## hydroxylated wurtzite ZnO(10-10) surface with 3.0 terminal OH, 3.0 bridging OH and 3.0 adsorbed H2O per nm², band of the O-H stretch of hydrogen-bonded OH bonded to three Zn (4 modes per cell), 1.3 nm² per periodic cell
GGA-PBEsol results
remark: not checked against measurements
infrared intensity (per cell, field normal to the surface): 260 km/mol

## gas-phase dissociative ionization e⁻ + MoO2(Me-amd)2 → MoO2(Me-amd)⁺ + Me-amd + 2 e⁻, Me-amd: N,N'-dimethylacetamidinato
ωB97M-V//ωB97X-D3(BJ) results
remark: not checked against measurements
thermochemical threshold energy at 0 K: 10.14 eV

## the gas-phase dissociation FSO3H → HOSFO + O, parent molecule: fluorosulfonic acid
ωB97M-V//ωB97X-D3(BJ) results
remark: not checked against measurements
bond dissociation energy at 0 K: 4.25 eV

## β-Si3N4(0001) surface terminated with 6.0 OH nm⁻² and 6.0 NH nm⁻², tris(acetylacetonato)ruthenium adsorbed, 1.50 nm² slab cell, gas phase at 10 Pa
transition-state theory on rev-vdW-DF2//r2SCAN+rVV10 results
remark: not checked against measurements; a lower, reacted state exists; the slab has a lower form
log10 of the equilibrium fractional coverage by the intact molecule, ignoring reactions (250 °C): -9.1

## gaseous In(NMe3)⁻, triplet, anion of: (trimethylamine)indium
ωB97X-D3(BJ) results
remark: more diffuse functions might bind the anion more; the ion is at best metastable
zero-point energy: 3.313 eV

## pseudomorphic Zr film on the bare TiN(100) surface
r2SCAN+rVV10 results
remark: this method missed its lab check on wetting
energy per atom to add monolayer 1 from the unstrained bulk metal (negative if it wets): -0.07 eV
energy per atom to add monolayer 2 from the unstrained bulk metal: 0.12 eV
energy per atom to add monolayer 3 from the unstrained bulk metal: 0.02 eV
change in surface energy from the first monolayer, against the bulk metal: -0.13 J/m²
binding energy per atom of the first monolayer against free atoms (positive if bound): 6.03 eV

## layer of adsorbed C5H7O2 on a Ru(0001) slab, 1.02 nm² cell, acac: acetylacetonate
r2SCAN+rVV10//rev-vdW-DF2 results
remark: not checked against measurements; a forced packing, past saturation
mean formation energy per adsorbate (5.9 per nm², against CH4(g), H2O(g) and H2(g)): 5.84 eV

## the gas-phase dissociative electron attachment e⁻ + AlCl(OH) → AlCl + OH⁻
ωB97M-V//ωB97X-D3(BJ) results
remark: not checked against measurements
thermochemical threshold energy at 0 K: 1.50 eV

## MoP4 (C2/c), crystal structure from r2SCAN, cell edges a, c, b in order of increasing length
LAK results
remark: its Fermi surface is small, so slight doping could change this greatly
product ρλ of resistivity and mean free path (constant mean free path, from the conductivity's mean over directions): 352 ×10⁻¹⁶ Ω m²

## gas-phase DEA reaction Te(CF3)Cl + e⁻ → Te(CF3) + Cl⁻
B2GP-PLYP-D3(BJ)//ωB97X-D3(BJ) results
remark: not checked against measurements
thermochemical threshold energy at 0 K: -1.02 eV

## Si vacancy on the Si-terminated C40-VSi2(10-12) surface, ideal bulk truncation, energetically most favorable termination
RPBE results
remark: the same calculation in r2SCAN missed its lab check on pure metals' adatoms; uses lower magnetic states in which it wasn't relaxed; this ideal face wouldn't be stable in equilibrium
migration barrier (along [010]): 0.55 eV
activation energy of diffusion, formation plus migration (along [010], stoichiometric crystal at 300 °C): 1.22 eV
migration barrier (across [010]): 1.34 eV
activation energy of diffusion, formation plus migration (across [010], stoichiometric crystal at 300 °C): 2.01 eV

## amorphous indium gallium zinc oxide with an atomic ratio of In:Ga:Zn = 2:1:1, O atom (bonded to 2 In and 1 Ga; to 3 In and 1 Ga without the defect; 3.45 Å from the defect) at interstitial H (charge +1; as a hydroxyl; nearest metals Ga at 2.3 Å, Zn at 2.5 Å, In at 2.7 Å, Ga at 2.7 Å and Zn at 2.8 Å)
HSE06 on r2SCAN geometries results
remark: such values missed their lab check; a learned potential made the glass
quadrupole coupling C_Q of ¹⁷O: -2.46 MHz